First-principles data

TPSS gives Ge substituting for C (site 6 of 6) in Si2C3 (Cm) (1 in 30) a calculated largest Eg near the Fermi energy of 0.647 eV and a calculated ε(lowest unoccupied) − ε(highest occupied) of 0.647 eV. rVV10 predicts that tellurium-site arsenic (AsTe) (site 1 of 2) in ordered AlTeBr0.5I0.5 (Cm) (1/12 substitution) has a calculated largest Eg near the Fermi energy of 1.566 eV and a calculated ε(lowest unoccupied) − ε(highest occupied) of 0.000 eV.